1. K2LiInAs2 (Cmce): HSEsol calculated band gap 1.26 eV
2. AlSnS2 (R-3m), (11-20) surface, 8.6 Å film: HSE06 calculated band gap 0.00 eV
3. ordered SnS0.25Se1.75 (Cm), 2D form, 1 layer: HSE06+D3(BJ) calculated band gap 1.49 eV
4. PdSe6I2 (P-1): HSE06+D3 calculated band gap 1.64 eV